Simulation summary

KB2BiO6 (R-3) | optB88-vdW | CBM effective mass: 1.17 m₀
open-framework silicon (Si24), ε_[001] = -0.8%, uniaxial | HSE06 | CBM effective mass: 0.28 m₀; vs experimental value: unstrained Si (phase not stated): electron mass 0.19 m_e (smallest effective mass)